Crystal	Space group	System	Functional	Remark	Result
monoclinic HfO2	P21/c	C on O's site next to interstitial Li, charge -1, on the O site with 4 Hf at 2.14 to 2.25 Å, atom: Li with 4 O at 1.84 to 2.13 Å, 1 C at 2.13 Å and 3 Hf at 2.40 to 2.83 Å, part of the defect	HSE06 ΔSCF on r2SCAN geometries	such values missed their lab check, which had only other elements	Li 1s XPS chemical shift vs. Li on the Hf site (q = -3) -0.16 eV
wurtzite gallium nitride	-	complex of a Li interstitial and an Al-on-Ga substitution, charge +1, atom: Li with 3 N at 1.95 to 1.97 Å and 6 Ga at 2.31 to 2.41 Å, part of the defect	PBEsol ΔSCF on r2SCAN geometries	such values missed their lab check, which had only other elements	Li 1s XPS chemical shift vs. Li on the Ga site (q = -2) 3.75 eV